RuMnGe (space group P-62m) | r2SCAN | 3d-projected electron count per Mn site in the occupied bands 5.6 | DOS-weighted average of E − EF over occupied Mn 3d states -2.96 eV | 4d-projected electron count per Ru site in the occupied bands 7.6 | DOS-weighted average of E − EF over occupied Ru 4d states -2.52 eV | 4s-projected electron count per Ge site in the occupied bands 1.4 | DOS-weighted average of E − EF over occupied Ge 4s states -9.75 eV